DFT results

| crystal | space group | case | functional | calculated band gap [eV] |
|---|---|---|---|---|
| BaSrCu6Si2 | P21/m | 2 + 2 superlattice | r²SCAN | 0.00 |